Computed values

| formula | system | functional | remark | top-minus-bottom electron barrier asymmetry at D = 0, expressed as a voltage [V] |
|---|---|---|---|---|
| shorted metal-ferroelectric-metal structure of Pca2_1 Hf0.5Zr0.5O2(111) with Ru(0001) as top and bottom electrodes | 6 cation planes thick, ordered alloy, hcp Ru strained to fit the film, abrupt single-domain model, polarization counted from cubic fluorite, with 1/2 O removed for each outermost cation at its top interface | RPBE on r2SCAN+rVV10 geometries | not checked against measurements; such voltages were far off in lab checks, mostly with the wrong sign | -0.24 |
| shorted metal-ferroelectric-metal structure of Pca2_1 Hf0.5Zr0.5O2(001) with W(110) as top and bottom electrodes | 8 cation planes thick, ordered alloy, bcc W strained to fit the film, abrupt single-domain model, polarization counted from cubic fluorite, with 1 O removed for each outermost cation at its top interface | RPBE on r2SCAN+rVV10 geometries | not checked against measurements; such voltages were far off in lab checks, mostly with the wrong sign | -0.63 |
| shorted metal-ferroelectric-metal structure of Pca2_1 Hf0.5Zr0.5O2(001) with Mo(110) as top and bottom electrodes | 8 cation planes thick, ordered alloy, bcc Mo strained to fit the film, abrupt single-domain model, polarization counted from cubic fluorite, with W in place of all the outermost cations and 1 O added for each outermost cation at its top interface | LDA on r2SCAN+rVV10 geometries | not checked against measurements; such voltages were far off in lab checks, mostly with the wrong sign | 0.29 |